Hf2SiGeO8 (P2/m)
functional: HSE
calculated electronic band gap: 3.50 eV

anatase TiO$_2$
functional: HSE
calculated electronic band gap: 3.62 eV
lab value: band gap 3.2 eV (anatase, bulk value)